Simulation summary

Compound & Theory & Result \\
\hline
P63/mmc La(0001) on C2/c Lu2SiO5(10-1) & r²SCAN+rVV10 & shortest distance across 2.43 Å; interface dipole 0.0873 eV \\
Nb(110) (Im$\bar{3}$m)/CaAgAs(10$\bar{1}$0) (P$\bar{6}$2m) interface & r²SCAN+rVV10 & shortest distance across 2.64 Å; interface dipole 1.14 eV \\
P6/mmm ScB2(11-20) on I4/mmm Ba4As2O(001) & r²SCAN+rVV10 & shortest distance across 2.19 Å; interface dipole 1.80 eV \\
RuGa$_{2}$(010) (Fddd)/SiO$_{2}$(101) (P4$_{1}$2$_{1}$2) interface & r²SCAN+rVV10 & shortest distance across 1.88 Å; interface dipole -2.57 eV \\
Fm-3m Ag(100) on Cmce LaOS(110), fit 3 & r²SCAN+rVV10 & shortest distance across 2.48 Å; interface dipole 1.25 eV \\
Pm-3m RuAl(110) on Fd-3m Ca2Ta2O7(110) & r²SCAN+rVV10 & shortest distance across 1.86 Å; interface dipole 0.914 eV \\
P42/mnm Ti2N(111) on F-43m GaP(110) & r²SCAN+rVV10 & shortest distance across 2.40 Å; interface dipole -0.113 eV \\
YB$_{12}$(100) (Fm$\bar{3}$m)/SrTe(100) (Fm$\bar{3}$m) interface & r²SCAN+rVV10 & shortest distance across 3.05 Å \\